formula, symmetry, functional, real part of the dielectric function at 633 nm, imaginary part of the dielectric function at 633 nm
Al1 Au6 Sr2 Zn1, C2/m, r2SCAN, -9.2, 14
Ni1 Ru3 Y2, R-3m, r2SCAN, -13, 33
La2Pd3Zn5, Ibam, r2SCAN, -9.5, 14
S4 Se2 Ti3, P3m1, r2SCAN+rVV10, 3.2, 13
Pt9InAl2, P4/mmm, r2SCAN, 8.3, 39
Ba1 In2 Pd2, P4/nmm, r2SCAN, -11, 12
La8PdCu2, C2/m, r2SCAN, -12, 24
BaAu3P, Cmcm, r2SCAN, -0.31, 16